DFT results

We ran r2SCAN ΔSCF on r2SCAN+rVV10 geometries on a surface O atom (bonded to H and 2 Al, and to In of the adsorbate; donating an H bond to O; 1.3 Å below the adsorbate-free surface's top heavy atom) beside intact adsorbed InCl3 on non-crystalline Al₂O₃ carrying 7.2 OH per nm² of surface (adsorption density 0.90 nm⁻²) (remark: its lab check passed, but had no case like this; one small patch, and a learned potential made the glass; the surface is metastable, as it has a lower form; a bond of the surface opens) and found that its O 1s core-electron binding energy (CEBE) from the adsorbate-free substrate's vacuum level on a scale anchored to one measured line is 537.36 eV, its binding energy offset of the oxygen 1s photoemission peak from the substrate's own peak is 1.33 eV, its O 1s CLS in the initial-state approximation, relative to the substrate peak is 1.12 eV and its ΔBE_final(O 1s) vs. substrate peak is 0.21 eV. We ran r2SCAN-D4//rev-vdW-DF2 on solid Tm(C2H12B2N)3(thf) (C2H12B2N has SMILES [BH3-][N+]([BH3-])(C)C) (molecular solid, space group: P21/c, formula units per primitive cell: 4) (remark: the same calculation in rev-vdW-DF2 missed its lab check on differences between like compounds) and found that its E_sub (no ZPE or thermal corrections) is 131.7 kJ/mol, its approximate solid-to-gas enthalpy change at 298 K (static energy change − 2RT) is 126.7 kJ/mol and its static sublimation energy (D4 dispersion term only) is 83.7 kJ/mol. When a C atom (in C6H16HfN2; bonded to 2 H, N and C; one of 2 alike) of the adsorbed product of the step O-H* + O-Hf(NEtMe)3* → (O)2Hf(NEtMe)2* + HNEtMe (earlier: Hf(NEtMe)4 binds at O-H and loses NEtMe as HNEtMe) on hydroxyl-terminated hexagonal La₂O₃(0001) with a surface OH density of 10.0 nm⁻² (adsorption density 0.83 nm⁻²) is calculated with PBEsol ΔSCF on r2SCAN+rVV10 geometries (remark: not checked against measurements; one of several forms of this termination; the surface is metastable, as it has a lower form; the product may have lower forms; a little less sure, as it converged slowly), the C 1s XPS peak shift in binding energy, referenced to C with bonds to 2 H, N and C in Hf(NEtMe)4 vapour is -1.70 eV. We ran ωB97X-D3(BJ) on the post-reactive complex for SnCl₄ + AlI₃ → SnCl₃I + AlClI₂ (ligand exchange, gas phase) (calculated as a singlet) and found that its S − S(separated reactants) at 298 K and 1 bar is -157.1 J/(mol K), its length of the additional Cl-Al bond between the two reactants is 2.35 angstrom, its Mayer bond order of the additional Cl–Al bond between the two reactants is 0.57 and its Hirshfeld group charge Q of the atoms originating from the first reactant is 0.01 e. We ran r2SCAN on HSE06 geometries on Al in an interstitial position (Alᵢ) in diamond cubic Si (Fd-3m) (charge +2, spin 1/2, about Td symmetry, nucleus: Si with 4 Si at 2.36 to 2.43 Å and 1 Al at 2.77 Å, 2.77 Å from the atom with the most spin, mean of 6 alike) (remark: the isotropic part lacks core polarization) and found that its Fermi-contact hyperfine coupling a for silicon-29 is -23.2 MHz and its anisotropic part b of the silicon-29 hyperfine interaction (where A∥ = a + 2b) is -0.65 MHz. We ran r2SCAN meta-GGA on a Ga atom (neighbours O at 1.88, 1.90, 1.92 and 1.96 Å; H at 1.79 Å; nearest metal In at 3.11 Å; 1.79 Å from the defect) at an O vacancy holding one H (charge +1; as H on metal; the missing O was bonded to 2 In, 1 Ga and 1 Zn; nearest metals Ga at 2.0 Å, Zn at 2.2 Å, In at 2.4 Å, In at 2.6 Å and In at 2.8 Å) in non-crystalline In–Ga–Zn oxide with [In]:[Ga]:[Zn] = 4:1:1 (remark: such values missed their lab check; a learned potential made the glass; the sign means little, as η is near 1) and found that its NQCC C_Q for Ga-71 is -10.2 MHz and its η_Q is 0.99. We ran binary-encounter-Bethe (BEB) theory on Hartree-Fock orbitals with an ωB97M-V threshold on gaseous Mo(NtBu)2H2 (name: bis(tert-butylimido)dihydridomolybdenum) (remark: not checked against measurements; Hartree-Fock's electronic state may differ from DFT's) and found that its Maxwellian electron-impact ionization rate coefficient at T_e = 2 eV is 5.6e-16 m³/s, its Maxwellian electron-impact ionization rate coefficient at T_e = 3 eV is 4.8e-15 m³/s, its Maxwellian electron-impact ionization rate coefficient at T_e = 5 eV is 3.4e-14 m³/s and its Maxwellian electron-impact ionization rate coefficient at T_e = 10 eV is 1.9e-13 m³/s. We ran r2SCAN+rVV10 on rescaled rev-vdW-DF2 geometries on Ta substituting for one Si atom at a depth of 4.4 Å in Si-terminated tetragonal MoSi₂(112) (remark: the same calculation in rev-vdW-DF2 missed its lab check on pure metals) and found that its substitutional energy of Ta at the Si site (μ_Ta and μ_Si from the pure solids) is 1.68 eV.